gaseous Pd(OH)2, name: dihydroxopalladium | PBE0-D3(BJ)//ωB97X-D3(BJ) (remark: the singlet is spin-contaminated, so the true gap is probably about twice this) | ΔE(triplet → singlet) excluding zero-point energy 0.15 eV
gas-phase dissociative electron attachment e⁻ + ZnCl(NEt2) → ZnCl + NEt2⁻ | ωB97M-V//ωB97X-D3(BJ) (remark: not checked against measurements) | 0 K thermochemical limit for the reaction 2.30 eV
Cl–H bond scission in adsorbed HCl to give adatoms on oxygen-precovered Ir(111) (5.8 O atoms/nm²), slab area 1.03 × 10⁻¹⁴ cm² per cell | RPBE//rev-vdW-DF2 (remark: not checked against measurements; an adsorbed state may be short-lived) | reaction energy at infinite separation of the adsorbed species -0.59 eV
TiCuSi [Pnma], r2SCAN structure, axes b < a < c | LAK + Boltzmann transport with a constant mean free path (remark: the same calculation in r2SCAN missed its lab check) | ordinary Hall coefficient for B ∥ a and ω$_{cτ}$ ≪ 1 at 295 K (R$_{H}$ < 0 for electrons) 1.95 ×10⁻¹⁰ m³/C | ordinary low-field Hall coefficient R$_{H}$ for B ∥ b at 295 K (negative for electrons) 5.47 ×10⁻¹⁰ m³/C | low-field ordinary Hall coefficient R$_{H}$ at 295 K for B ∥ c 1.43 ×10⁻¹⁰ m³/C | orientationally averaged weak-field ordinary Hall coefficient at 295 K 2.95 ×10⁻¹⁰ m³/C
vapor-phase oxidative addition (OA) step Ir(CH$_{2}$CHCH$_{2}$)(CO)$_{3}$ + HCl → IrH(CH$_{2}$CHCH$_{2}$)Cl(CO)$_{3}$ | PBE0-D3(BJ)//ωB97X-D3(BJ) (remark: the same calculation in ωB97M-V missed its lab check on transition metals' reaction enthalpies; the path may end in a higher isomer of the product) | heat of reaction ΔH at 298 K -16.0 kJ/mol
wet-chemical oxidation of the Ge–Ge bond in the germanium model GeH$_{2}$(GeH$_{3}$)-GeH$_{3}$ with aqueous Cl$_{2}$ as the oxidant, etchant conc. 1 M, single-step oxidation, 3 added explicit H₂O | ωB97M-V/C-PCM//B3LYP-D4 (remark: this method missed its lab check) | free energy of the pre-reaction complex with respect to the isolated reactants at 25 °C 43.0 kJ/mol | Gibbs energy of the transition state relative to the separated reactants (2 Ge-Cl bonds form, Ge-Ge breaks and Cl-Cl breaks, 25 °C) 131.9 kJ/mol | Gibbs free energy of the product complex relative to the separated reactants at 25 °C -244.9 kJ/mol
CH$_{2}$N(ad) → CH$_{2}$(ad) + N(ad) on β-Mo$_{2}$N(001) (Mo/N-terminated) | RPBE//rev-vdW-DF2 | barrier height from the adsorbed reactant to the transition state 1.26 eV
amorphous In-Ga oxide (In:Ga = 1:2), Ga atom (bonded to 4 O; to 5 O without the defect; 2.21 Å from the defect) at an O vacancy holding one H (charge -1; as H on metal; the missing O was bonded to 1 In and 3 Ga; nearest metals In at 2.0 Å, Ga at 2.1 Å, Ga at 2.2 Å, Ga at 2.4 Å and Ga at 3.2 Å) | r2SCAN meta-GGA (remark: such values missed their lab check; a learned potential made the glass; metals trap two of the electrons, and in HSE06 such forms are almost never as stable as charge +1) | ⁷¹Ga quadrupolar coupling constant C_Q -19.2 MHz | quadrupole asymmetry parameter η 0.28
InGaZnO$_{4}$ (amorphous, low density, 4.75 g/cm³), O atom (bonded to 1 In and 2 Ga; 2.87 Å from the defect) at an O vacancy holding one H (charge +1; as H on metal; the missing O was bonded to 2 In and 1 Ga; nearest metals Ga at 1.9 Å, In at 2.1 Å, In at 2.5 Å, Ga at 3.3 Å and In at 3.7 Å) | r2SCAN meta-GGA (remark: not checked against measurements; a learned potential made the glass; without the cell's charged background, about 0.2 eV higher per unit of positive charge; with the core hole its sign may differ) | O 1s binding energy shift in the initial-state approximation, relative to the O mean in the pristine film 0.47 eV | initial-state O 1s core-level binding energy shift relative to the same atom in the defect-free structure 0.28 eV
O adatom on Cu(111), weakest-bound O at 15.8 atoms/nm² (8/cell), most stable site, others still adsorbed | rev-vdW-DF2 (remark: magnetic, but relaxed without spin; metastable, as a structure with a displaced host atom lies over 1 eV lower) | O local vibrational mode (LVM) frequency, lowest of three, host frozen 409 cm^-1 | frequency ν of the second stiffest of the three localized O modes with the host held fixed 414 cm^-1 | O local vibrational mode (LVM) frequency, highest of three, host frozen 421 cm^-1
gaseous Al(CH3CH(CH2)CH3)3, partial pressure 10 Pa in 100 Pa of N$_{2}$ | unimolecular rate theory on ωB97M-V//PBE0-D3(BJ) (remark: this method missed its lab check on main-group rates) | lg(k/s⁻¹) at 100 °C, total for one-step unimolecular decomposition -1.9 | lg(k/s⁻¹) at 200 °C, total for one-step unimolecular decomposition 1.4 | lg(k/s⁻¹) at 300 °C, total for one-step unimolecular decomposition 3.6 | lg(k/s⁻¹) at 400 °C, total for one-step unimolecular decomposition 5.1 | temperature giving a total first-order rate constant of 0.01 s⁻¹ for one-step unimolecular decomposition 100 °C
amorphous multicomponent oxide with In, Ga and Zn cations in a mole ratio of 1:4:1, Ga atom (bonded to 4 O; 3.69 Å from the defect) at an O vacancy (charge +2; the missing O was bonded to 3 Ga; nearest metals Ga at 1.8 Å, Ga at 2.1 Å, Ga at 2.3 Å, In at 2.8 Å and Ga at 3.3 Å) | r2SCAN meta-GGA (remark: such values missed their lab check; a learned potential made the glass; includes a lasting rearrangement of the glass; the sign means little, as η is near 1) | ⁷¹Ga quadrupolar coupling constant C_Q 11.3 MHz | quadrupole asymmetry parameter η 0.90
O-covered Mo(110) (0.50 ML, threefold sites, 2×1), surface Mo atom (bonded to 2 O and 10 Mo, and to I of the adsorbate; 1.0 Å below the adsorbate-free surface's top heavy atom; one of 2 alike) beside reacted SiH2I2 (split into SiH2 (on O) and 2 × I (on Mo)), surface coverage 0.89 nm⁻² | RPBE ΔSCF on r2SCAN+rVV10 geometries (remark: its lab check passed, but had no case like this; other products may be lower) | E$_{B}$(Mo 3d5/2) (E$_{F}$ = 0, calibrated to one experimental line) 228.20 eV | ΔE$_{B}$(Mo 3d5/2) relative to the substrate line 0.30 eV
gas-phase dissociation AlMe(OH)2 → Al(OH)2 + CH3 | r2SCAN-D4//ωB97X-D3(BJ) (remark: not checked against measurements) | bond strength (BDE, 0 K) 3.29 eV
monoclinic hafnium oxide [P2$_{1}$/c], Al-for-Hf substitution, direction-averaged, defect charge -1, carrier-phonon scattering not included | PBEsol (partly with r2SCAN force constants) + T-matrix and Boltzmann transport (remark: the same calculation in r2SCAN missed its lab check on dopants that give free carriers; the defect's scattering is probably a little low; the host's anharmonic force constants fit less well than usual) | defect density threshold for 10% suppression of κ$_{ph}$ at T = 300 K 6.1e+19 per cm³ | defect density threshold for 50% suppression of κ$_{ph}$ at T = 300 K 9.2e+20 per cm³
amorphous multicomponent oxide with In, Ga and Zn cations in a mole ratio of 2:2:1, O atom (bonded to 2 In and 1 Ga; 3.53 Å from the defect) at interstitial H (charge +1; as a hydroxyl; nearest metals Ga at 2.5 Å, Ga at 2.5 Å, In at 2.6 Å, Ga at 2.7 Å and In at 3.1 Å) | r2SCAN meta-GGA (remark: such values missed their lab check; a learned potential made the glass; the sign means little, as η is near 1) | ¹⁷O quadrupole coupling C_Q (eQV_zz/h) -4.30 MHz | quadrupole asymmetry parameter η 0.99
Si(001)-(2×1) with SB steps lacking rebonded edge atoms and H passivation away from the reaction site, reaction PH2* + H* → PH* + H2(g) (elimination from an adsorbed fragment; the group's H leaves with the other site's H, and its P atom bonds to that site) at two neighbouring atoms of a step's edge (Si-PH2 and Si-H), slab model with a 4.73 nm² lateral cell | r2SCAN+rVV10 | P–Si distance for the bond formed in the reaction, in the product 2.36 Å
aqueous Si–N bond cleavage in Si(NH$_{2}$)$_{2}$F-NHSiH$_{3}$ (Si3N4 cluster model) by H2O with the assistance of HF, 3 additional explicit water molecules, 1 M etchant, associative mechanism | r2SCAN-D4/SMD//B3LYP-D4 (remark: this method missed its lab check) | relative free energy ΔG of the adduct intermediate Int6 at 25 °C with the separated reactants taken as zero -64.4 kJ/mol | Gibbs energy of the seventh transition state relative to the separated reactants (Si-N breaks, 25 °C) -52.7 kJ/mol | Gibbs free energy of the product complex relative to the separated reactants at 25 °C -87.2 kJ/mol
interstitial F in a non-crystalline In-Ga-Zn mixed oxide (In:Ga:Zn = 2:3:1 by moles of metal), -1 charge state, F as fluoride coordinated to Ga (1.98 Å) and In (2.19 Å) | r2SCAN meta-GGA (remark: a learned potential made the glass) | highest harmonic wavenumber of the defect with the host atoms frozen 402 cm^-1 | q$_{Bader}$ of that F -0.82 e
quartz (silica) [P3$_{2}$21], missing Si atom complexed with a H interstitial defect, charge +1, spin 1, about C1 symmetry, nucleus: O with 2 Si at 1.69 to 1.70 Å, part of the defect, 2.87 Å from the atom with the most spin | HSE06 hybrid DFT | oxygen-17 hyperfine interaction tensor eigenvalue closest to zero 0.79 MHz | intermediate-magnitude principal value of the ¹⁷O hyperfine tensor 1.28 MHz | ¹⁷O A-tensor eigenvalue of largest magnitude 1.74 MHz | A$_{iso}$^core(¹⁷O) 0.01 MHz
C$_{2}$H$_{5}$ on the Si/Ti-terminated (0001) surface of Ti$_{5}$Si$_{3}$ | rev-vdW-DF2 (remark: the program warned about an electronic state) | ΔΦ upon adsorption (1 adsorbate per 1.44 nm²) -0.34 eV | highest harmonic wavenumber of the adsorbate 3033 cm^-1
reaction Co(CO)3(NO)(g) → Co(s) + CO2(g) + 2 CO(g) + 1/2 N2(g) | RPBE//rev-vdW-DF2 (remark: this method missed its lab check, putting depositions too far uphill) | electronic energy change of the reaction, ΔE -0.47 eV | thermodynamic driving force as ΔG of reaction at 200 °C, each gas at 1 bar -2.12 eV | thermodynamic driving force as ΔG of reaction at 300 °C, each gas at 1 bar -2.44 eV | thermodynamic driving force as ΔG of reaction at 400 °C, each gas at 1 bar -2.75 eV
ReBe2 [P63/mmc] | RPBE (remark: not checked against measurements) | resistivity–mean free path product for transport along a, constant-λ approximation 11.2 ×10⁻¹⁶ Ω m² | ρλ along the c axis at constant λ 7.65 ×10⁻¹⁶ Ω m² | directionally averaged resistivity–mean free path product, constant-λ approximation 9.70 ×10⁻¹⁶ Ω m²
amorphous HfO$_{2}$ film on amorphous Al$_{2}$O$_{3}$, O atom (bonded to 1 Al at 1.77 Å and 2 Hf at 2.03 to 2.17 Å; 0.2 Å into the amorphous Al2O3 from the interface) in a stack | PBEsol ΔSCF on HSE06 geometries (remark: atoms' shifts narrowly missed their lab check; one small model of the interface; the band offset between the layers probably has the wrong sign) | O 1s core-electron binding energy shift (ΔCEBE), with the a-HfO$_{2}$ interior average set to zero 0.14 eV | initial-state O 1s core-level shift with respect to the average line position inside the a-HfO$_{2}$ -0.21 eV | final-state part of the O 1s CLS (vs. a-HfO$_{2}$ interior mean) 0.35 eV
Sn-doped puckered SnSe monolayer, Sn on the Se sublattice, free-standing | r2SCAN+rVV10 (remark: such values missed their lab check) | acceptor ionization energy (0/1-) 0.83 eV | E$_{c}$ − ε(0/1-) 0.56 eV | defect level ε(0/-1) with respect to the vacuum level -3.82 eV | ε(1-/2-) − E$_{v}$ 1.22 eV | E$_{c}$ − ε(1-/2-) 0.16 eV | defect level ε(-1/-2) with respect to the vacuum level -3.43 eV
gas-phase reaction BMe2(SiH3) → BMe2 + SiH3 | a collision-limit estimate on ωB97M(2)//PBE0-D3(BJ) (remark: not checked against measurements) | upper limit of log10 k∞ (k∞ in s⁻¹) at 200 °C -21.0 | upper limit of log10 k∞ (k∞ in s⁻¹) at 300 °C -14.2 | upper limit of log10 k∞ (k∞ in s⁻¹) at 400 °C -9.5
amorphous In-Zn-O with In:Zn = 1:5, O atom (bonded to 1 In and 3 Zn; 3.21 Å from the defect) at an O vacancy (charge 0; the missing O was bonded to 4 Zn; nearest metals Zn at 1.4 Å, Zn at 1.7 Å, Zn at 2.1 Å, Zn at 2.5 Å and Zn at 3.6 Å) | HSE06 on r2SCAN geometries (remark: such values missed their lab check; a learned potential made the glass) | ¹⁷O quadrupole coupling C_Q (eQV_zz/h) 2.33 MHz
the reaction Ru(C6H6)(chd)* → Ru(cyclo[CH2CHCHCHCHCH])(C6H6)* + H* on Ru(0001) precovered with 5.0 O per nm², 1.59 nm² cell, chd: 1,3-cyclohexadiene | harmonic transition-state theory on RPBE//rev-vdW-DF2 (remark: may be too fast, as any rise to the separated fragments isn't counted; the reactant is unbound in this method, so this means little) | lg(k$_{fwd}$/s⁻¹) at 200 °C 2.4 | lg(k$_{fwd}$/s⁻¹) at 300 °C 4.2 | lg(k$_{fwd}$/s⁻¹) at 400 °C 5.5
NH$_{2}$/NH-terminated amorphous Si$_{3}$N$_{4}$ (4.3 NH$_{2}$/nm², 4.3 NH/nm²), reaction N-H* + RuO4 → N-RuO3(OH)*, 1.16 nm² of surface per supercell | r2SCAN+rVV10 (remark: one patch of a glass that a learned potential made; the slab has a lower form) | Bader partial charge on the reacting H atom in the transition-state structure 0.56 e | Bader partial charge on the reacting Ru atom in the transition-state structure 2.17 e | Bader partial charge on the reacting O atom in the transition-state structure -0.91 e
amorphous multicomponent oxide with In, Ga and Zn cations in a mole ratio of 1:3:2, O atom (bonded to 1 In and 2 Ga; 3.77 Å from the defect) at interstitial H (charge -1; as H on metal; nearest metals Ga at 1.6 Å, Zn at 1.8 Å, Ga at 3.0 Å, Ga at 3.3 Å and Zn at 3.4 Å) | r2SCAN meta-GGA (remark: not checked against measurements; a learned potential made the glass; usually not the lowest form at this charge; without the cell's charged background, about 0.2 eV higher per unit of positive charge; with the core hole its sign may differ) | O 1s binding energy shift in the initial-state approximation, relative to the O mean in the pristine film -0.02 eV | initial-state O 1s core-level binding energy shift relative to the same atom in the defect-free structure -0.10 eV
a free-standing (010) film of 8 cation layers cut from polar orthorhombic (Pca21) ZrO2, polar axis c, bare | r2SCAN+rVV10 (remark: not checked against measurements) | bond length averaged over cation layer 1 as counted from each of the two surfaces 2.088 Å | bond length averaged over cation layer 2 as counted from each of the two surfaces 2.146 Å | bond length averaged over cation layer 3 as counted from each of the two surfaces 2.153 Å | bond length averaged over cation layer 4 as counted from each of the two surfaces 2.148 Å
F-containing a-Al$_{2}$O$_{3}$ with 5.4 HF/nm² adsorbed (rearranged structure), periodic surface cell, 1.11 nm² in area | r2SCAN+rVV10 (remark: a rebuilt layer, which a real surface needn't reach; from a provisional projection; one patch of a glass that a learned potential made) | pre-modification mean ICOHP of intact back-bonds to F and O at surface Al sites that receive 1 added F -5.72 eV | ICOHP averaged over the intact back bonds from surface Al carrying 1 added F to its F and O neighbors, after modification -5.35 eV